Calculated properties

Compound; Space group; Case; Functional; Remark; Result
SiMe3(NHSiMe3) adsorbed on bare bixbyite In2O3(111); -; coverage 0.56 per nm², reacted: split into Si2C5H16N (on O) and CH3 (on O), 1 Si-C bond opened; RPBE-D3//r²SCAN+rVV10; "not checked against measurements; electrons probably enter the slab's conduction band, so it's sensitive to the cell and method; other products may be lower"; reactive adsorption energy from the gas (negative if exothermic) -2.14 eV
hydroxylated α-Al2O3(0001) with a bridging OH density of 15.3 nm⁻²; -; "band of the Mo-Cl stretch of Cl bonded to Mo (the lower in wavenumber of 2 such; one mode per cell) at the reacting site after the step O-MoCl4* + H2O → O-MoCl3(OH)* + HCl (earlier: MoCl5 binds at O-H and loses Cl as HCl), lateral cell size 1.4 nm²"; DFT-PBEsol; the product may have lower forms; mean length of the stretching bonds 2.327 Å
SiCl2SiCl3–Cl bond-breaking step Si2Cl6* → SiCl2SiCl3* + Cl* on Si-terminated C54-TiSi2(111) with 8.8 Cl nm⁻² preadsorbed; -; simulation cell of 1.36 nm² in the surface plane; harmonic transition-state theory on rev-vdW-DF2; "this method missed its lab check on clean surfaces' barriers; the layer has a lower arrangement that the search missed; the surface itself rearranges; counts from the reactant's rearranged layer; the search may have missed a lower arrangement of the layer; may include a further rebuilding of the surface; may be too fast, as any rise to the separated fragments isn't counted"; log10 of the reaction probability per collision from the gas (300 °C, if the layer doesn't block it) -17.3
cubic Y2O3; #206; diffusion of yttrium-site zinc via yttrium vacancies, path: the lowest for long-range travel, charge -4; DFT-r2SCAN; "the pair may not be bound; a rival form or path lies close; not checked against measurements"; "lowest principal value of the saddle's elastic dipole less the ground state's orientation average (positive if it expands the crystal) -13.9 eV; middle principal value of the saddle's elastic dipole less the ground state's orientation average (positive if it expands the crystal) -9.6 eV; highest principal value of the saddle's elastic dipole less the ground state's orientation average (positive if it expands the crystal) 2.6 eV"
amorphous phase of In-Ga-Zn-O with 1:3:2 cation stoichiometry; -; O atom (bonded to 3 Ga at 1.85 to 1.89 Å), quenched structure 6, no defects; r²SCAN with semicore states; "such values missed their lab check; a learned potential made the glass"; quadrupole coupling C_Q of ¹⁷O 6.04 MHz
V_SiH_3 complex near the SiO2/Si0.75Ge0.25(001) interface with the Si0.75Ge0.25 strained to Si; -; at a depth of 3.5 Å in the Si0.75Ge0.25 from interface 1; TASK; "one site in one model; the same calculation in HSE06 missed its lab check"; transition level above valence band of Si0.75Ge0.25 (0/-1) 0.42 eV
a shorted capacitor of polar (Pca21) Hf0.5Zr0.5O2 (111) between Ir(111) electrodes; -; 6 cation planes thick, ordered alloy, fcc Ir strained to fit the film, abrupt single-domain model, polarization counted from cubic fluorite, with 1/2 O removed and 1/2 F added for each outermost cation at its top interface, polarized toward the top interface, at the interface that the polarization points away from; r²SCAN+rVV10; not checked against measurements; "areal density of contacts from the film's O to the electrode's Ir 8.8 per nm²; shortest length of contacts from the film's O to the electrode's Ir 1.98 Å; mean length of contacts from the film's O to the electrode's Ir 2.15 Å; areal density of contacts from the film's Hf to the electrode's Ir 15.5 per nm²; shortest length of contacts from the film's Hf to the electrode's Ir 2.99 Å; mean length of contacts from the film's Hf to the electrode's Ir 3.45 Å"
(0001) surface of GaN, hydrogen-terminated away from the reaction site; -; "reaction NH3(g) + C2H5* → NH2* + C2H6(g) (exchange with a surface group; the molecule's H atom bonds to the surface group's C atom, and the rest of the molecule stays on the surface) at a surface Ga atom, 3/4 ML H, with an H-terminated Ga neighbour, 1.05 nm² supercell"; ωB97M-V//r²SCAN+rVV10; not checked against measurements; "reaction energy (from the separated reactants to the adsorbed products, before desorption) -0.68 eV; desorption energy of the gaseous product 0.11 eV"
second TS of Si-N bond scission by the H2F3⁻ ion in aqueous solution (Si(NH2)2(OH)-N(SiH3)2 cluster model of silicon nitride); -; "3 further explicit waters, etchant at 1 mol/L, associative path; at this point: 2 H transfers"; ωB97M-V/SMD//B3LYP-D4; -; "Si-N Wiberg bond order (bond to the leaving group) 0.72; intrinsic atomic orbital charge on the central Si 1.81 e; intrinsic atomic orbital charge on the leaving N -1.33 e"
CHCHCCH(O)CH2CH2CC/Ir(100); -; -; rev-vdW-DF2; this method missed its lab check; formation energy (against CH4(g), H2O(g) and H2(g)) 6.05 eV
amorphous In-Ga-Zn oxide (In:Ga:Zn = 3:1:1); -; "In atom (bonded to 4 O; to 5 O without the defect; 2.50 Å from the defect) at an O vacancy (charge +2; the missing O was bonded to 4 In; nearest metals In at 2.2 Å, In at 2.5 Å, In at 2.6 Å, In at 2.7 Å and In at 3.1 Å)"; DFT-r2SCAN; "not checked against measurements; a learned potential made the glass; without the cell's charged background, about 0.2 eV higher per unit of positive charge; with the core hole its sign may differ"; "initial-state In 1s binding-energy shift (relative to its element's mean in the defect-free film) 0.91 eV; initial-state In 1s binding-energy shift (relative to the same atom without the defect) 0.41 eV"
elementary step *Al(N(CH3)2)2 → *Al(N(CH3)2) + *N(CH3)2 over the Al–Ru-terminated RuAl (110) facet; -; -; harmonic transition-state theory on optB88-vdW//rev-vdW-DF2; the same calculation in rev-vdW-DF2 missed its lab check on barriers; "log10 of the forward rate constant in s⁻¹ (200 °C) 8.3; log10 of the forward rate constant in s⁻¹ (300 °C) 9.4; log10 of the forward rate constant in s⁻¹ (400 °C) 10.2; log10 of the backward rate constant in s⁻¹ (300 °C, per site at unit coverages) 10.1"
amorphous Ga-Zn-O with Ga:Zn = 1:1; -; "O atom (bonded to 1 Ga and 3 Zn; 3.75 Å from the defect) at an O vacancy (charge 0; the missing O was bonded to 1 Ga and 3 Zn; nearest metals Zn at 1.4 Å, Zn at 1.8 Å, Zn at 2.1 Å, Ga at 2.2 Å and Ga at 3.5 Å)"; DFT-r2SCAN; "not checked against measurements; a learned potential made the glass; with the core hole its sign may differ"; "initial-state O 1s binding-energy shift (relative to its element's mean in the defect-free film) 0.23 eV; initial-state O 1s binding-energy shift (relative to the same atom without the defect) -0.12 eV"
amorphous Ga2O3; -; "Ga atom (bonded to 5 O; 3.68 Å from the defect) at interstitial H (charge -1; as H on metal; nearest metals Ga at 1.6 Å, Ga at 2.0 Å, Ga at 2.7 Å, Ga at 2.9 Å and Ga at 2.9 Å)"; DFT-r2SCAN; "such values missed their lab check; a learned potential made the glass; usually not the lowest form at this charge"; "quadrupole coupling C_Q of ⁷¹Ga 5.3 MHz; field-gradient asymmetry η 0.78"
the gas-phase dissociative ionization e⁻ + GeHEt3 → GeEt3⁺ + H + 2 e⁻; -; -; CCSD(T)//ωB97X-D3(BJ); not checked against measurements; thermochemical threshold energy at 0 K 9.77 eV
Si0.5Ge0.5(100), OH-terminated Si and H-terminated Ge in each dimer, on alternate sides of the row; -; etch step (*GeH)(*Si)2Si(OH) + HCl(g) → (*GeH)(*Si)SiCl(OH) + *SiH (HCl breaking the Si-Si back bond), before the step the site Si has bonds of 1.66 (to O), 2.35 and 2.37 (to Si) and 2.47 Å (to Ge), 1.22 nm² slab cell; ωB97M-V//r²SCAN+rVV10 with a CCSD(T) cluster correction; "r2SCAN+rVV10 missed its lab check on barriers; a lower path may exist; one random arrangement of the alloy"; "activation barrier (from the adsorbed state) 1.72 eV; transition-state energy (relative to the separated reactants) 1.32 eV; reverse barrier 1.93 eV"
bulk MgF2; P42/mnm; etch reaction MgF2(s) + H2O(g) → MgF(OH)(g) + HF(g); RPBE//r²SCAN+rVV10; only r2SCAN+rVV10 has a lab check's verdict; overall reaction energy per atom removed 3.74 eV
amorphous In-Zn-O with In:Zn = 2:1; -; "In atom (bonded to 4 O; to 5 O without the defect; 2.31 Å from the defect) at an O vacancy (charge +2; the missing O was bonded to 3 In and 1 Zn; nearest metals In at 2.3 Å, In at 2.3 Å, In at 2.6 Å, Zn at 2.7 Å and In at 3.3 Å)"; LAK on r²SCAN geometries; "such values missed their lab check, which had only other elements; a learned potential made the glass; includes a lasting rearrangement of the glass"; quadrupole coupling C_Q of ¹¹⁵In 217 MHz
oxygen vacancy near the SiO2/Ge(001) interface; -; 4.0 Å into the amorphous SiO2 from interface 2, at a site bonded to 2 Si, Fermi level at the VBM of Ge, against O2 molecules; DFT-r2SCAN; "one site in one model; not checked against measurements"; formation energy (charge 0) 5.44 eV
Langmuir–Hinshelwood step HI* + F* → HF* + I* on the (110) surface of Mo precovered with 10.7 F per nm²; -; simulation cell of 1.12 nm² in the surface plane; r²SCAN+rVV10//rev-vdW-DF2; "the same calculation in rev-vdW-DF2 missed its lab check on clean surfaces' barriers; an adsorbed state may be short-lived; the layer rearranges into a higher form than its reference, and a lower one may exist; the layer has a lower arrangement that the search missed"; "activation barrier from the separately adsorbed reactants 0.22 eV; reverse activation barrier from the separately adsorbed products 1.33 eV"
RhAl; Pm-3m; K migration by the vacancy mechanism, on Rh's site, paired with a vacancy of Rh; DFT-r2SCAN; -; "Bader charge of K (at the transition state) 0.43 e; magnetic moment of K (at the transition state) 0 μB; relaxation volume (at the transition state) 17.6 Å³; shortest K-Al distance (at the transition state) 2.67 Å; shortest K-Rh distance (at the transition state) 3.02 Å"
subsurface interstitial F under the Si-terminated TaSi2(10-12) surface; -; the most weakly bound atom of an adsorbed layer of 4.9 F atoms/nm² (5 per cell), with the others left on the surface, most stable site 2.15 to 4.3 Å deep; RPBE on rescaled rev-vdW-DF2 geometries; "the same calculation in rev-vdW-DF2 missed its lab check on pure metals; a host atom moved far off its site"; energy relative to F on the surface 3.95 eV
amorphous phase of In-Ga-Zn-O with 1:1:4 cation stoichiometry; -; "H atom (of a hydroxyl; nearest O at 0.995 and 1.67 Å; its O has Zn at 2.03 Å (which has 4 O), Zn at 2.12 Å (5 O), In at 2.14 Å (5 O)) at interstitial H (charge +1; as a hydroxyl; nearest metals Zn at 2.4 Å, Zn at 2.4 Å, Zn at 2.4 Å, Zn at 2.6 Å and In at 2.7 Å)"; DFT-r2SCAN; "such values missed their lab check, which had only other elements; a learned potential made the glass; includes a lasting rearrangement of the glass"; "quadrupole coupling C_Q of ²H 0.202 MHz; field-gradient asymmetry η 0.05"
hydroxyl-covered wurtzite-type ZnO(0001) bearing 5.6 bridge-bonded OH groups per square nanometer; -; "surface O atom (bonded to H and 2 Zn; accepting an H bond from O; 0.2 Å above the adsorbate-free surface's top heavy atom) beside reacted ZnEt2 (split into C2H5Zn (on O) and C2H5 (on Zn)), at a coverage of 0.92/nm²"; r²SCAN ΔSCF on r²SCAN+rVV10 geometries; "its lab check passed, but had no case like this; the slab has an unscreened polarization field; the slab's own field lowers the top's lines by roughly 0.2 eV against the substrate's; other products may be lower"; "core-level O 1s binding energy (from the vacuum level of the adsorbate-free surface, calibrated to one measured line) 534.57 eV; core-level O 1s binding-energy shift (relative to the substrate's own line) 1.29 eV; initial-state part of the O 1s shift (relative to the substrate's own line) 0.27 eV"
CoSi2; #225; niobium interstitial migration; RPBE on r²SCAN geometries; not checked against measurements; "migration barrier (in all three dimensions) 2.52 eV; solution energy at the highest saddle (against bulk Nb) 2.64 eV"
a parallel bilayer of H-WTe2 on HfS2 sliding from AbC AbA to AbC BcB stacking; -; sites lettered from the bottom, anions in capitals, strained to a common lattice; r²SCAN+rVV10; "not checked against measurements; rough, as the gap is nearly or fully closed"; peak interlayer shear stress (out of AbC AbA stacking) 361 MPa
Ni2Al3; #164; argon interstitial migration; r²SCAN+rVV10 on rescaled r²SCAN geometries; "not checked against measurements; reaching this path from the most stable site may cost more"; "migration barrier for diffusion within the (001) plane (without zero-point energy) 1.16 eV; migration barrier for diffusion within the (001) plane (with zero-point energy from r2SCAN) 1.15 eV"
reaction Rh(CH2CHCH2)(CO)2* → Rh(CH2CHCH2)(CO)* + CO* on Si-terminated MnP-type RhSi(011) (axes b < a < c) precovered with 7.6 I per nm²; -; simulation cell of 1.58 nm² in the surface plane; harmonic transition-state theory on optB88-vdW//rev-vdW-DF2; "the same calculation in rev-vdW-DF2 missed its lab check on clean surfaces' barriers; may be too fast, as any rise to the separated fragments isn't counted"; log10 of the reaction probability per collision from the gas (300 °C, if the layer doesn't block it) -6.9
amorphous In-Ga-Zn oxide (In:Ga:Zn = 2:1:3); -; "O atom (bonded to 2 In and 1 Ga; 2.68 Å from the defect) at an O vacancy (charge +2; the missing O was bonded to 2 In and 2 Zn; nearest metals In at 2.3 Å, In at 2.6 Å, Zn at 2.7 Å, Zn at 3.0 Å and Zn at 3.1 Å)"; DFT-r2SCAN; "not checked against measurements; a learned potential made the glass; without the cell's charged background, about 0.2 eV higher per unit of positive charge; with the core hole its sign may differ"; "initial-state O 1s binding-energy shift (relative to its element's mean in the defect-free film) 0.16 eV; initial-state O 1s binding-energy shift (relative to the same atom without the defect) 0.36 eV"
bare Nb(110) surface; -; ordered monolayer of the carboxylic acid C9H18O2 (R-COOH → RCOO* + ½ H2, R = octyl); r²SCAN+rVV10 on rev-vdW-DF2 geometries; "not checked against measurements; a small difference, which magnifies errors; at one density or more, a carboxylate has bent over, and binds through its carbon too"; "reaction energy per added molecule (on going from 3.72 to 4.34 per nm², negative if favourable) -3.5 eV; reaction energy per added molecule (on going from 4.34 to 5.21 per nm², negative if favourable) -2.9 eV"
product complex of the gas-phase protolysis RhCp(CO)2 + PH3 → Rh(PH2)(CO)2 + CpH; -; calculated as a singlet; ωB97X-D3(BJ); -; "H-C distance (bond that the reaction forms) 1.10 Å; H-C Mayer bond order (bond that the reaction forms) 0.95"
F⁻-induced cleavage of the Si-C bond of SiF3-CH2NH2 in water (cluster model of an as-deposited or plasma-treated low-k film); -; associative pathway, 3 additional explicit waters, etchant concentration 1 mol/L; ωB97M-V/SMD//B3LYP-D4; "this method missed its lab check; no saddle was found, so a constrained structure stands in for it"; electronic energy of the first transition state relative to the separated reactants (Si-O forms and H transfer) -25.4 kJ/mol